Calculated properties

formula & space group & case & functional & remark & result \\
\hline
a shorted capacitor of polar (Pca21) Hf0.5Zr0.5O2 (001) between Si-ended CoSi2(001) electrodes & - & 8 cation planes thick, ordered alloy, fluorite-type CoSi2 strained to fit the film, abrupt single-domain model, polarization counted from cubic fluorite, with 1/2 F added for each outermost cation at its top interface & TASK on r²SCAN+rVV10 geometries & not checked against measurements; the electrode is strained by up to 5.1%; an electrode reconstructed; such voltages were far off in lab checks, mostly with the wrong sign & built-in voltage Vbi (top minus bottom electron barrier, D = 0) 0.00 V \\
clean monoclinic HfO₂(1̄11) surface & - & F atom (bonded to C; one of 2 alike) of intact adsorbed CHF3, adsorption density 0.76 nm⁻² & r²SCAN ΔSCF on r²SCAN+rVV10 geometries & its lab check passed, but had no case like this & EB(F 1s) (adsorbate-free surface E_vac = 0, calibrated to one experimental line) 694.19 eV \\
reaction Ni(CH2CHCH2)(Cp)* → Ni(Cp)* + CH2CHCH2* on Al/Ni-terminated NiAl(110) precovered with 4.3 C2H5 per nm² & - & surface cell area 0.94 nm² & rev-vdW-DF2 & this method missed its lab check on clean surfaces' barriers; the layer rearranges into a higher form than its reference, and a lower one may exist; DFT didn't follow the whole path; the clean surface's value is doubtful; it binds differently on the clean surface & coverage-induced shift of the transition-state energy from its clean-surface value, both relative to the gas phase 0.80 eV \\
antipolar Hf₀.₅Zr₀.₅O₂ (orthorhombic, Pbca, No. 61) with cation-site occupancies of 3.12% Al and 3.12% Gd and a compensating O-site vacancy fraction of 1.56% & - & cell and ions relaxed to zero stress, single Hf₁₅Zr₁₅AlGdO₆₃ SQS cell & LDA & not checked against measurements & ΔE vs. Pca2_1 -18.3 meV per formula unit \\
the reaction I2* → 2 I* on Al/Rh-terminated RhAl(110) & - & - & harmonic transition-state theory on RPBE//rev-vdW-DF2 & no saddle, as the path falls straight to the products; a reactant or product has no intact minimum & log10 of the reverse rate coefficient in s⁻¹ per surface site at 300 °C, for unit coverages of the reacting species -6.3 \\
amorphous phase of In-Ga-Zn-O with 3:2:1 cation stoichiometry & - & O atom (bonded to 3 In and 1 Ga; to 2 In and 1 Ga without the defect; 3.96 Å from the defect) at interstitial H (charge -1; as a hydroxyl; nearest metals Ga at 2.3 Å, Ga at 2.5 Å, In at 2.6 Å, In at 3.1 Å and In at 3.2 Å) & r²SCAN & such values missed their lab check; a learned potential made the glass; metals trap two of the electrons, and in HSE06 such forms are almost never as stable as charge +1; includes a lasting rearrangement of the glass & electric quadrupole coupling constant C_Q of the O-17 nucleus -2.02 MHz; EFG tensor asymmetry 0.86 \\
CuAu-I Ga₀.₅Al₀.₅As & - & Nb_Al center, ordered alloy & HSE06 & less sure for a partly filled d or f shell; a charge may not be stable & (+/2+) thermodynamic transition level above the valence band edge 0.00 eV; (+/2+) thermodynamic transition level below the conduction band edge 1.85 eV \\
reaction Al(hfac)Cl2* → Al(hfac)Cl* + Cl* on Al/Cu-terminated θ-CuAl2(101) & - & hfac: hexafluoroacetylacetonate & harmonic transition-state theory on rev-vdW-DF2 & this method missed its lab check on barriers; an earlier saddle may be higher & log10 of the reverse rate coefficient in s⁻¹ per surface site at 300 °C, for unit coverages of the reacting species 5.9; log10 of the reactive sticking probability at 300 °C 0.0 \\
zinc-blende GaP & F-43m & Cu on Ga's site, net spin 2 μB at charge 0 and 1 μB at charge -1 & DD-r²SCAN & from an extrapolated curve; such barriers missed their lab check, and real ones can be far lower & classical barrier for hole capture at charge state -1 (configuration-coordinate diagram) 0.29 eV \\
cubic In₂O₃ & Ia3̄, No. 206 & bixbyite structure, uniaxial tension along [110], other stresses relaxed & r²SCAN & - & E_strain at tensile strain ε = 15% 116.4 meV atom⁻¹; E_strain at tensile strain ε = 16.2% 131.8 meV atom⁻¹; E_strain at tensile strain ε = 17.5% 146.6 meV atom⁻¹ \\
MoNF₅* + H* → MoNF₄* + HF* on the Mo/N-terminated β-Mo₂N(001) surface & - & - & harmonic transition-state theory on optB88-vdW//rev-vdW-DF2 & the same calculation in rev-vdW-DF2 missed its lab check on barriers; the program warned about an electronic state; the path's real top is probably higher; only an estimate, as no saddle converged & base-10 logarithm of the per-site forward rate constant in s⁻¹ at 200 °C and unit coverages -1.9; base-10 logarithm of the per-site forward rate constant in s⁻¹ at 300 °C and unit coverages 0.7; base-10 logarithm of the per-site forward rate constant in s⁻¹ at 400 °C and unit coverages 2.5; log10 of the reverse rate coefficient in s⁻¹ per surface site at 300 °C, for unit coverages of the reacting species 1.2 \\
gas-phase dissociative electron attachment e⁻ + TiCl3(Me-amd) → TiCl2(Me-amd) + Cl⁻ & - & Me-amd: N,N'-dimethylacetamidinato & ωB97M-V//ωB97X-D3(BJ) & not checked against measurements & minimum energy thermochemically required for the reaction at 0 K -0.42 eV \\
gaseous BMe2Et & - & name: ethyldimethylborane & G0W0@ωB97X-D3(BJ)//ωB97X-D3(BJ) & - & binding energy of the occupied level numbered 1 from the HOMO, degenerate sets counted once 10.7 eV; binding energy of the occupied level numbered 2 from the HOMO, degenerate sets counted once 11.1 eV; binding energy of the occupied level numbered 3 from the HOMO, degenerate sets counted once 12.4 eV; binding energy of the occupied level numbered 4 from the HOMO, degenerate sets counted once 12.9 eV; binding energy of the occupied level numbered 5 from the HOMO, degenerate sets counted once 13.5 eV; binding energy of the occupied level numbered 6 from the HOMO, degenerate sets counted once 14.1 eV \\
amorphous Ga-Zn oxide (Ga:Zn = 5:1) & - & O atom (neighbours Ga at 1.83 Å (which has 4 O), Ga at 1.89 Å (5 O), Ga at 1.93 Å (3 O); 3.0 Å from the defect) at an O vacancy (charge 0; the missing O was bonded to 3 Ga; nearest metals Ga at 1.5 Å, Ga at 1.6 Å, Ga at 2.3 Å, Ga at 3.4 Å and Ga at 3.4 Å) & LAK on r²SCAN geometries & such values missed their lab check; a learned potential made the glass & electric quadrupole coupling constant C_Q of the O-17 nucleus 4.37 MHz; EFG tensor asymmetry 0.24 \\
interstitial K in amorphous HfAl₂O₅ & - & net charge +1, mean of the cells & r²SCAN & not checked against measurements; a learned potential made the glass; the glass settles at the lowest site, which raises the barrier; a lower path may be missing & migration barrier over 10 Å from the lowest-energy site 3.57 eV \\
C vacancy with added 4 H near the interface of nitrided SiO2 on the polar faces of 4H-SiC & - & interface 1, nitrided SiO₂ against the Si face ((0001)) of 4H-SiC, 3.8 Å into the 4H-SiC & r²SCAN & one site in one model; one charge is only metastable; the same calculation in HSE06 missed its lab check & Fermi level above the 4H-SiC VBM at which charge states +1 and 0 have equal formation energy -0.56 eV \\